First-principles data

- In3Se in Cmmm: r²SCAN+rVV10 mean net atomic charge of In from Bader analysis 0.31 e, mean net atomic charge of Se from Bader analysis -0.94 e
- SmCoSe2O6Cl in P-1: r²SCAN+U mean net atomic charge of Sm from Bader analysis 2.30 e, mean net atomic charge of Co from Bader analysis 1.42 e, mean net atomic charge of Se from Bader analysis 2.08 e, mean net atomic charge of Cl from Bader analysis -0.71 e, mean net atomic charge of O from Bader analysis -1.19 e